First-principles data

Crystal, Symmetry, Case, Method, Remark, Defect formation energy of the 0 charge state for EF at the valence band edge [eV]
ordered Ga₀.₂₅Al₀.₇₅P, P4̄3m, "interstitial Zn atom (Znᵢ), an ordered alloy, in the growth that favours it most, with chemical potentials relative to the elements of 0 eV for Zn", r2SCAN with HSE06 band edges, a lower state may be missing; the guest may have taken a host atom's site; not checked against measurements, 2.57